DFT results

- KYS$_{2}$ (R-3m): DFT-PBEsol elastic constant C$_{13}$ 25.98 GPa, elastic constant C$_{33}$ 77.50 GPa, elastic constant C$_{44}$ 28.97 GPa, Voigt-Reuss-Hill Poisson ratio ν$_{VRH}$ 0.236, longitudinal acoustic velocity (polycrystalline average) 5.237 km/s, speed of sound (shear waves, polycrystal) 3.077 km/s